{"compound": "Si", "system": "chlorine–antimony defect pair (Clᵢ–Sb_Si), total magnetic moment 1 μB for q = +1 and 0 μB for q = 0, metastable configuration at q = +1", "method": "hybrid DFT (HSE06)", "remark": "it has rearranged away from the named sites; one charge is never the lowest (negative U); the pair isn't bound at some charges", "mass-weighted displacement ΔQ between the charge states (+1/0) [amu^½ Å]": 3.18, "largest displacement of an atom between the charge states (+1/0) [Å]": 0.32}
{"compound": "c-BN", "system": "nickel at an interstitial site (Niᵢ), at the chemical-potential limit giving the lowest formation energy, Δμ(Ni) = 0 eV (elemental reference)", "method": "r²SCAN with HSE06 band edges", "remark": "a lower state may be missing; an unsure finite-size correction; not checked against measurements", "formation energy with Fermi level at valence band top (charge +3) [eV]": 9.22, "formation energy with Fermi level at valence band top (charge +2) [eV]": 8.75}
{"compound": "3C-SiC", "system": "carbon-site iron (FeC)", "method": "DD-RSH-CAM", "remark": "less sure for a partly filled d or f shell; this method missed its lab check", "transition level above valence band (+3/+2) [eV]": 1.05, "transition level below conduction band (+3/+2) [eV]": 1.39, "transition level above valence band (+2/+1) [eV]": 1.60, "transition level below conduction band (+2/+1) [eV]": 0.84}
{"compound": "one Pb atom on free-standing monolayer h-BN with a divacancy", "method": "r²SCAN+rVV10", "remark": "this method missed its lab check", "binding energy (at its deepest site, against the free atom, positive if bound) [eV]": 6.11, "energy relative to the free atom (at the transition state for passing through) [eV]": -3.68, "energy relative to bulk Pb (at its deepest site) [eV]": -3.00, "energy relative to bulk Pb (at the transition state for passing through) [eV]": -0.58, "energy relative to an adatom on the pristine sheet (at its deepest site) [eV]": -5.58, "energy relative to an adatom on the pristine sheet (at the transition state for passing through) [eV]": -3.15}
{"compound": "TiN (100) (bare starting surface, added oxygen coverage 2.8 nm⁻²)", "system": "recoil ejection of TiO from the surface, recoil: 7.482 eV to whole TiO, direction: outward normal, Ti-N bonds to surface: 5, depth of group's Ti below highest atom: 1.65 Å, cell: 0.71 nm², temperature: 0 K, one trajectory", "method": "r²SCAN molecular dynamics", "kinetic energy of the TiO along the normal (at 12.71 fs) [eV]": 6.30, "kinetic energy of the TiO along the normal (at 23.52 fs) [eV]": 4.52, "kinetic energy of the TiO along the normal (at 39.5 fs) [eV]": 2.59, "kinetic energy of the TiO along the normal (at 59.15 fs) [eV]": 1.34, "kinetic energy of the TiO along the normal (at 90.02 fs) [eV]": 0.63, "kinetic energy of the TiO along the normal (at 132.13 fs) [eV]": 0.32}
{"compound": "bare Cu(111) surface", "system": "reaction HfCp(NMe2)3 → C11H22HfN3* + H* (by C-H scission; HfCp(NMe2)3 = (cyclopentadienyl)tris(dimethylamido)hafnium) at a full inhibitor layer of 2,2,6,6-tetramethyl-3,5-heptanedione (enol) (bound by Hthd → C11H19O2* + ½ H2; 1.3 per nm²), in-plane cell area 1.48 nm², pressure of the gas 10 Pa", "method": "transition-state theory on optB88-vdW//r²SCAN+rVV10", "remark": "not checked against measurements; a product has no bond to the surface, and might desorb; the inhibitors move aside, over an unknown barrier; with estimated vibrations", "log10 of the reverse rate constant in s⁻¹ (250 °C)": 12.3}
{"compound": "amorphous Al2O3 with 7.2 OH per nm²", "system": "reaction O-H* + GeCl4 → O-GeCl3* + HCl, 1.11 nm² cell, gas at 10 Pa", "method": "transition-state theory on ωB97M-V//r²SCAN+rVV10", "remark": "r2SCAN+rVV10 missed its lab check on sticking probabilities; includes a surface proton's move; one patch of a glass that a learned potential made; the slab has a lower form", "Arrhenius activation energy of the reaction from the adsorbed state (250 °C) [eV]": 0.28, "log10 of the rate constant of the reaction from the adsorbed state in s⁻¹ (250 °C)": 9.8}
{"compound": "H-adsorbed wurtzite ZnO(10-10) (17.9 atoms/nm², initially bare)", "system": "reaction 1/2 H2(g) → H(surface), 1.34 nm² supercell", "method": "r²SCAN+rVV10", "remark": "not checked against measurements; a rebuilt layer, which a real surface needn't reach", "mean reaction energy (from zero up to this coverage) [eV]": -0.16, "mean reaction energy (from 11.9 per nm² up to this coverage) [eV]": 0.09}
{"compound": "gas-phase reaction MgF2 + H2O → MgF(OH) + HF", "method": "PBE0-D3(BJ)", "remark": "not checked against measurements", "reaction enthalpy at 298 K [kJ/mol]": 56.8, "reaction entropy at 298 K and 1 bar [J/(mol K)]": 13}
{"compound": "β-Si3N4(0001) with 6.0 NH2 and 6.0 NH per nm²", "system": "C atom (in C6H18N3Zr; bonded to 3 H and N; one of 6 alike) of the adsorbed product of the step N-H* + Zr(NMe2)4 → N-Zr(NMe2)3* + HNMe2, coverage 0.67 per nm²", "method": "HSE06 ΔSCF on r²SCAN+rVV10 geometries", "remark": "its lab check passed, but had no case like this; the product may have lower forms", "core-level C 1s binding energy (from the vacuum level of the adsorbate-free surface, calibrated to one measured line) [eV]": 289.18}
{"compound": "formation of Hhfac* and CH₃CH₂O* from hfac* and CH₃CH₂OH* on Ru(0001)", "system": "Hhfac: hexafluoroacetylacetone (enol), hfac: hexafluoroacetylacetonate", "method": "optB88-vdW//rev-vdW-DF2", "remark": "the same calculation in rev-vdW-DF2 missed its lab check; a lower minimum lies just before the saddle; no saddle was found on the path", "energy of the proposed path's top above the separately adsorbed reactants [eV]": 0.08}
{"compound": "reaction Zr(N(CH3)2)2(Cp)* → Zr(N(CH3)2)2* + (Cp)* on Si-terminated ZrSi2(021) (axes c < a < b)", "method": "harmonic transition-state theory on optB88-vdW//rev-vdW-DF2", "remark": "the same calculation in rev-vdW-DF2 missed its lab check on barriers; the saddle has no imaginary mode on a rigid slab; the barrier may be far too high, as the path may not begin at the reactant's lowest pose; DFT didn't follow the whole path", "log10 of the forward rate constant in s⁻¹ (200 °C)": -5.3, "log10 of the forward rate constant in s⁻¹ (300 °C)": -1.9, "log10 of the forward rate constant in s⁻¹ (400 °C)": 0.5, "log10 of the backward rate constant in s⁻¹ (300 °C, per site at unit coverages)": 1.7}
{"compound": "amorphous SiO2 with 4.1 OH per nm²", "system": "reaction O-H* + Hf(NMe2)4 → O-Hf(NMe2)3* + HNMe2 (Hf(NMe2)4 = tetrakis(dimethylamido)hafnium) at a full inhibitor layer of tris(dimethylamino)(methyl)silane (bound by SiMe(NMe2)3 + H* → SiC5H15N2* + C2H7N; 1.4 per nm²), 1.45 nm² cell, gas at 10 Pa", "method": "transition-state theory on HSE06-D3(BJ)//r²SCAN+rVV10", "remark": "not checked against measurements; one patch of a glass that a learned potential made; the slab has a lower form; with estimated vibrations", "log10 of the net rate per site in s⁻¹, ignoring competing reactions (150 °C)": -2.7, "log10 of the net rate per site in s⁻¹, ignoring competing reactions (250 °C)": -3.3, "log10 of the net rate per site in s⁻¹, ignoring competing reactions (350 °C)": -3.6}
{"compound": "argon–technetium neutral-atom pair in isolation", "system": "lowest state found, impact parameter b = 0, vs. Ecm", "method": "scalar-relativistic PBE0", "remark": "not checked against measurements", "distance of closest approach (at 1000 eV) [Å]": 0.560, "distance of closest approach (at 3000 eV) [Å]": 0.383}
{"compound": "aqueous Si-Ge scission with HF as the etching species (Si(GeH₃)₃-GeH₃ cluster for SiGe)", "system": "extra explicit waters: 3, etchant: 1 M, mechanism: associative", "method": "PBE0-D3(BJ)/SMD//B3LYP-D4", "remark": "this method missed its lab check; the change with temperature is unreliable; rough, as its top isn't a saddle; ωB97M-V's barriers for Ge and SiGe are far above those from measured etch rates", "log10 of the Eyring rate per bond in s⁻¹ (80 °C, 1 mol/L of etchant)": -8.1}
{"compound": "Mo(110) with adsorbed SiH₂(CH₃)₂", "method": "rev-vdW-DF2", "remark": "some starts fell apart, so it may be short-lived", "shortest bond from adsorbate Si to surface Mo [Å]": 2.59, "shortest bond from adsorbate H to surface Mo [Å]": 1.81, "longest C-Si bond length within the adsorbate [Å]": 1.92, "Si-H bond length within the adsorbate [Å]": 1.75}
{"compound": "surface dissociation of adsorbed N₂ to 2 adsorbed N atoms on the silicon-terminated (111) facet of CoSi₂", "method": "RPBE//rev-vdW-DF2", "remark": "the surface itself rearranges; a much lower path may exist", "activation barrier from the adsorbed reactant [eV]": 2.96, "energy of the transition state relative to the gas-phase reactant [eV]": 3.00}
{"compound": "BaAg5", "space_group": "P6/mmm", "method": "RPBE", "remark": "not checked against measurements", "squared Drude plasma energy (along a) [eV²]": 15.4, "squared Drude plasma energy (along c) [eV²]": 47.8}
{"compound": "InGaZnO₄ with an amorphous structure", "system": "H on metal at an O vacancy holding one H (charge +1)", "method": "DFT (r2SCAN)", "remark": "such values missed their lab check, which had only other elements; a learned potential made the glass; some sites aren't minima in HSE06; some sites include a lasting rearrangement of the glass", "size of the quadrupole coupling C_Q of ²H (mean over the 8 sites where it's bonded to 2 In) [MHz]": 0.051, "size of the quadrupole coupling C_Q of ²H (mean over the 7 sites where it's bonded to 1 In and 1 Ga) [MHz]": 0.056, "size of the quadrupole coupling C_Q of ²H (mean over the 3 sites where it's bonded to 1 In, 1 Ga and 1 Zn) [MHz]": 0.060, "size of the quadrupole coupling C_Q of ²H (mean over the 9 sites where it's bonded to 1 In and 1 Zn) [MHz]": 0.053, "size of the quadrupole coupling C_Q of ²H (mean over the 3 sites where it's bonded to 1 In and 2 Zn) [MHz]": 0.035, "size of the quadrupole coupling C_Q of ²H (mean over the 3 sites where it's bonded to 2 Zn) [MHz]": 0.061}
{"compound": "thin-film AlN(0001) capacitor (wurtzite phase, SrO-terminated SrVO₃(001) electrodes, short-circuited)", "system": "8 cation planes thick, cubic perovskite SrVO3 strained to fit the film, single domain", "method": "PBEsol on r²SCAN+rVV10 geometries", "remark": "the same calculation in HSE06 missed its lab check; an electrode reconstructed; an interface reacted; sensitive to spin; a band edge is near the Fermi level in r2SCAN+rVV10, so carriers may spill into the film", "electron barrier (interface that the polarization points away from) [eV]": 3.96, "electron barrier (interface that the polarization points toward) [eV]": -0.02, "hole barrier (interface that the polarization points away from) [eV]": 0.09, "hole barrier (interface that the polarization points toward) [eV]": 4.08}
{"compound": "aq. HO₂⁻ oxidation of Ge(SiH₃)₂F-SiH₃ (Ge-Si bond, cluster model for SiGe)", "system": "explicit solvation by 3 extra waters, 1 molar etchant, oxidation in more than one elementary step", "method": "ωB97M-V/SMD//B3LYP-D4", "remark": "this method missed its lab check; ωB97M-V's barriers for Ge and SiGe are far above those from measured etch rates", "gas-phase electronic part of the Gibbs energy barrier at 25 °C [kJ/mol]": 15.5, "continuum solvation part of the Gibbs energy barrier at 25 °C [kJ/mol]": 35.0, "zero-point part of the Gibbs energy barrier at 25 °C [kJ/mol]": -7.4, "thermal enthalpy part of the Gibbs energy barrier at 25 °C [kJ/mol]": 0.9, "entropic (-TΔS) part of the Gibbs energy barrier at 25 °C [kJ/mol]": -4.4}
{"compound": "Cu₂O(100) with a bridging OH density of 5.6 nm⁻², as a model of the native oxide on Cu", "system": "bis(ethylcyclopentadienyl)ruthenium adsorbed on a full inhibitor layer of acetylacetone (enol) (bound by Hacac + OH* → C5H7O2* + H2O; 2.8 per nm²), less one molecule per cell,, in-plane cell area 1.43 nm², pressure of the gas 10 Pa", "method": "transition-state theory on r²SCAN+rVV10", "remark": "not checked against measurements; with estimated vibrations", "log10 of the equilibrium fractional coverage by the intact molecule, ignoring reactions (250 °C)": -6.3}
{"compound": "Si3Ge (P-4m2) with Al on 2.08% of the Ge sites (2.5×10²⁰ cm⁻³)", "system": "ordered alloy, periodic array of neutral dopants, at the undoped r2SCAN lattice, no spin-orbit coupling", "method": "LAK on r²SCAN geometries", "remark": "not checked against measurements", "band velocity relative to the undoped band's (corrected for the array's band folding, at the Fermi surface)": 0.98, "spectral weight kept by the unfolded band (at the Fermi surface) [%]": 93, "share of the band on Al (at the Fermi surface) [%]": 1.5, "share of the band on the replaced atom before doping (at the Fermi surface) [%]": 0.7}
{"compound": "the 180° domain wall on (110) in polar orthorhombic (Pca21) ZrO2", "system": "with the tetragonal pattern kept and the polar layers shifted by half a cell", "method": "DFT (r2SCAN)", "remark": "not checked against measurements", "wall energy [mJ/m²]": 306, "barrier for the whole wall to move one step (with oxygen staying in its cation tetrahedron) [mJ/m²]": 13.0, "change in polarization across the wall (with oxygen staying in its cation tetrahedron) [μC/cm²]": 103.1}